{"formula": "rutile TiO2 supercell (16 formula units) with 1 La substituting for Ti and 1 Cl for O", "case": "stress-free Cm structure, most stable atomic arrangement found, ideal rutile cell setting (a ≤ b)", "xc": "PBEsol on r²SCAN+rVV10 geometries", "remark": "this method missed its lab check; the rutile cell can't hold a distortion that may lower it; its symmetry isn't settled", "aa component of the electronic dielectric tensor": 6.31, "clamped-ion permittivity along the b axis": 6.31, "c-axis electronic dielectric constant": 7.62}
{"formula": "reaction Ni(tmeda)(C2H5)Cl* + H* → Ni(tmeda)Cl* + C2H6* on Al-terminated NiAl(100)", "case": "tmeda: tetramethylethylenediamine", "xc": "harmonic transition-state theory on RPBE//rev-vdW-DF2", "remark": "a bond is so stretched that an adsorbate may be little more than its pieces; a pose with a barely broken bond is lower; an earlier saddle may be higher", "log10 of the site-normalized forward rate constant in s⁻¹ at unit coverages, 200 °C": 11.1, "log10 of the site-normalized forward rate constant in s⁻¹ at unit coverages, 300 °C": 11.3, "log10 of the site-normalized forward rate constant in s⁻¹ at unit coverages, 400 °C": 11.4}
{"formula": "a-In-Zn-O (cation ratio In:Zn = 1:5)", "case": "Zn atom (bonded to 4 O at 1.96 to 2.05 Å), quenched sample no. 4, free of defects", "xc": "r²SCAN", "remark": "such values missed their lab check; a learned potential made the glass", "C_Q(⁶⁷Zn) [MHz]": -16.8, "quadrupole asymmetry parameter η": 0.79}
{"formula": "Ir3Li", "sg": "Imm2, No. 44", "xc": "r²SCAN + spin-orbit coupling + Boltzmann transport", "remark": "the same calculation in r2SCAN missed its lab check", "ρ_a(673 K), phonon-limited [micro-ohm cm]": 25.8, "electrical resistivity due to phonon scattering at 673 K, current along b [micro-ohm cm]": 69.1, "ρ_ph along the c axis at 673 K [micro-ohm cm]": 53.2, "direction-averaged phonon-limited resistivity at 673 K [micro-ohm cm]": 41.6}
{"formula": "near-interfacial S_Si defect with H incorporated in SiO2-on-Si(001)", "case": "4.0 angstroms inside the silicon from interface 1", "xc": "HSE", "remark": "one site in one model; not checked against measurements", "E_bind of H (isolated-atom reference, positive = stable against loss of the atom), same charge +1 with and without the atom [eV]": 2.90, "E_bind of H (isolated-atom reference, positive = stable against loss of the atom), same charge 0 with and without the atom [eV]": 2.65, "dissociation energy to release a free H atom with the Fermi level at the VBM of Si (positive if bound) [eV]": 2.74, "E_bind (isolated H atom reference, E_F = E_V + E_g/2 of Si, > 0 if bound) [eV]": 2.90, "binding energy relative to an isolated H atom with the Fermi level at the Si conduction band minimum (positive = bound) [eV]": 2.68}
{"formula": "monoclinic hafnium dioxide", "case": "N–Ta complex (NO–TaHf), charge +1, spin 1/2, on the O site with 3 Hf at a mean 2.08 Å, about C1 symmetry, nucleus: N with 1 Ta at 2.02 Å and 2 Hf at 2.16 to 2.22 Å, part of the defect and with the most spin", "xc": "HSE", "remark": "this charge is never the stable one", "p contribution to the site's PAW-sphere spin magnetisation [electrons]": 0.514}
{"formula": "α-quartz silicon dioxide", "sg": "P3_221, No. 154", "case": "Cd on the Si site (CdSi), charge +2, spin 2, about C2 symmetry, nucleus: O with 2 Si at 1.59 to 1.64 Å, 2.48 Å from the atom with the most spin, mean of 2 alike", "xc": "r²SCAN on HSE06 geometries", "remark": "a lower, rearranged state exists; the ground state is unsure", "nuclear quadrupole coupling constant of ¹⁷O [MHz]": -4.62, "Voronoi atomic spin population ρ [electrons]": 0.080}
{"formula": "α-aluminium oxide", "case": "Co interstitial defect (Co_i), charge +2, spin 3/2, about Ci symmetry, nucleus: Al with 6 O at 1.81 to 2.08 Å, 2.84 Å from the atom with the most spin, mean of 2 alike", "xc": "PBEsol on HSE06 geometries", "remark": "the isotropic part lacks core polarization", "isotropic hyperfine parameter a for ²⁷Al [MHz]": 1.45, "axial part b of the aluminum-27 hyperfine interaction (A∥ = A_iso + 2b) [MHz]": 0.85}
{"formula": "amorphous mixed oxide of indium, gallium and zinc in the atomic proportions 2:1:3", "case": "O atom (bonded to 1 In and 2 Zn; to 1 In and 3 Zn without the defect; 3.12 Å from the defect) at an O vacancy holding one H (charge -1; as H on metal; the missing O was bonded to 2 In and 2 Zn; nearest metals In at 1.4 Å, In at 2.3 Å, Zn at 2.4 Å, Zn at 3.1 Å and Zn at 3.1 Å)", "xc": "r²SCAN", "remark": "not checked against measurements; a learned potential made the glass; it may ionize in a larger cell; metals trap two of the electrons, and in HSE06 such forms are almost never as stable as charge +1; without the cell's charged background, about 0.2 eV higher per unit of positive charge; with the core hole its sign may differ", "ΔE_B(O 1s, initial state) with respect to the pristine-film O average [eV]": -0.53, "O 1s binding energy shift without final-state effects, relative to the same atom in the absence of the defect [eV]": -0.38}
{"formula": "AlAs (F-43m) with Sn on 6.25% of the Al sites (1.4×10²¹ cm⁻³)", "case": "periodic array of neutral dopants, at the undoped r2SCAN lattice, no spin-orbit coupling", "xc": "r²SCAN", "remark": "not checked against measurements", "computed intrinsic band gap of the host material [eV]": 1.807}
{"formula": "Au (gold)", "sg": "Fm-3m, No. 225", "case": "Te substituting for Au at the (111) coherent twin boundary", "xc": "PBEsol on rescaled r²SCAN geometries (VASP)", "remark": "not checked against measurements", "segregation energy at the site closest to the fault plane (negative = bound) [eV]": -0.078}
{"formula": "Si0.5Ge0.5(100)-(2×1), with one H on each dimer atom", "case": "reaction Si-H* + SiH2(NEt2)2 → Si-SiH2(NEt2)* + HNEt2 (ligand exchange on a hydrogen-ended surface), 1.22 nm² cell", "xc": "rev-vdW-DF2//r²SCAN+rVV10", "remark": "not checked against measurements; one random arrangement of the alloy; the by-product is still bonded", "reaction energy excluding product desorption (separated reactants to adsorbed products) [eV]": -0.04, "desorption energy of the gaseous product [eV]": 0.05}